Computed values

Crystal; Symmetry; Case; Method; Remark; Isotropic ¹⁷⁷Hf hyperfine coupling a [MHz]; Axial ¹⁷⁷Hf hyperfine coupling b (A∥ = a + 2b) [MHz]
HfO2; Pca21; Y on Hf's site next to Y on Hf's site, charge -1, spin 1/2, about C1 symmetry, nucleus: Hf with 7 O at 2.05 to 2.21 Å, 2.15 Å from the atom with the most spin; DD-PBE0 on HSE06 geometries; "this charge is never the stable one; the electron may be partly the host's own; the isotropic part lacks core polarization"; -20.0; 0.65
HfZrO4; Pc; nearest-neighbor Va_O–La_Zr pair, polar orthorhombic phase, Hf and Zr in alternate (001) planes, charge 0, spin 1/2, on the O site with 1 Hf and 2 Zr at a mean 2.11 Å, about C1 symmetry, nucleus: Hf with 6 O at 2.04 to 2.20 Å, with the most spin; DD-PBE0 on HSE06 geometries; the isotropic part lacks core polarization; 149; 11.6
α-Al2O3; R-3c; Ca on Al's site next to Hf on Al's site, charge +1, spin 1/2, about C1 symmetry, nucleus: Hf with 6 O at 2.00 to 2.07 Å, part of the defect, 5.35 Å from the atom with the most spin; r²SCAN on HSE06 geometries; the isotropic part lacks core polarization; -0.34; 0.03